{"compound": "Ag5PdAl9", "space_group": "R3", "system": "+1.2% biaxial strain in the (10-10) plane", "method": "r²SCAN", "D(E) averaged from about 0.4 eV below to about 0.4 eV above EF [states/eV per atom]": 0.257, "energy relative to the unstrained structure [meV per atom]": 2.748, "mean in-plane stress (negative in compression) [GPa]": 2.019}
{"compound": "orthorhombic URe₂", "system": "ε_biax = +3% in the (001) plane", "method": "r²SCAN", "D(E) averaged from about 0.4 eV below to about 0.4 eV above EF [states/eV per atom]": 1.556, "energy relative to the unstrained structure [meV per atom]": 28.47, "mean in-plane stress (negative in compression) [GPa]": 8.284}
{"compound": "triclinic In₂SnGeTe₄", "space_group": "P1, #1", "method": "r²SCAN", "D(E) averaged from about 0.4 eV below to about 0.4 eV above EF [states/eV per atom]": 0.372}
{"compound": "tetragonal HfZrTi₂V₂Ru₂", "space_group": "P4̄m2, #115", "method": "r2SCAN+D3(BJ)", "D(E) averaged from about 0.4 eV below to about 0.4 eV above EF [states/eV per atom]": 0.663, "highest spin moment of any atom [Bohr magnetons]": 2.278}
{"compound": "rhombohedral Ti₃MoSi₄C₈", "space_group": "R3m, #160", "method": "MS1", "D(E) averaged from about 0.4 eV below to about 0.4 eV above EF [states/eV per atom]": 0.217}
{"compound": "TiHf2VO8", "space_group": "C222", "system": "+1% biaxial strain in the (100) plane", "method": "OFR2", "D(E) averaged from about 0.4 eV below to about 0.4 eV above EF [states/eV per atom]": 0.177, "spin polarization ratio near the Fermi energy [%]": 96.55, "highest spin moment of any atom [Bohr magnetons]": 0.946}
{"compound": "orthorhombic Ti₅Ir₆Al", "space_group": "Immm, #71", "method": "optB88-vdW", "D(E) averaged from about 0.4 eV below to about 0.4 eV above EF [states/eV per atom]": 0.673}
{"compound": "monoclinic GaBiS₂", "space_group": "C2/c, #15", "method": "PBEsol", "D(E) averaged from about 0.4 eV below to about 0.4 eV above EF [states/eV per atom]": 0.111}
{"compound": "hexagonal CrMoP₂", "space_group": "P6̄m2, #187", "system": "P6̄m2 chemical order, 6% hetero-pairs", "method": "r2SCAN+rVV10", "D(E) averaged from about 0.4 eV below to about 0.4 eV above EF [states/eV per atom]": 0.491}
{"compound": "Al3SbAs2", "space_group": "P-3m1", "system": "P3m1 order with 33% unlike pairs", "method": "TM", "D(E) averaged from about 0.4 eV below to about 0.4 eV above EF [states/eV per atom]": 0.310, "relative energy vs. the P3̄m1 ordering with 33% heteroatomic pairs [meV per atom]": 3.235}
{"compound": "trigonal TiMo₃Se₂Te₆", "space_group": "P3m1, #156", "system": "ε_biax = -1% in the (0001) plane", "method": "r2SCAN+rVV10", "D(E) averaged from about 0.4 eV below to about 0.4 eV above EF [states/eV per atom]": 0.260, "energy relative to the unstrained structure [meV per atom]": 2.742, "mean in-plane stress (negative in compression) [GPa]": -1.617}
{"compound": "monoclinic Ag₃Rh₃Ir₆Al₄", "space_group": "Cm, #8", "method": "r²SCAN", "D(E) averaged from about 0.4 eV below to about 0.4 eV above EF [states/eV per atom]": 0.810, "Hill shear modulus [GPa]": 72.52, "E_Hill [GPa]": 195.8, "ν (Hill average)": 0.350, "longitudinal wave speed cL in a polycrystal [km/s]": 4.827, "transverse acoustic velocity vT in polycrystalline form [km/s]": 2.317}